DFT results

[HISS] O dangling bond (backed by one Si) with added H near the interface of SiO2 on Si(110), 5.8 Å into the amorphous SiO2 from interface 1 (remark: one site in one model; a lower structure may be missing; the same calculation in HSE06 missed its lab check): binding energy with respect to atomic H (positive = exothermic binding), q = 0 → 0 = 5.50 eV, BE relative to gas-phase atomic H (EF − EV = 0 in Si, positive = favorable binding) = 5.36 eV, H detachment energy to a free atom (electron chemical potential at Si midgap, positive if bound) = 4.66 eV, E_bind (isolated H atom reference, EF = E_CBM(Si), > 0 if bound) = 3.95 eV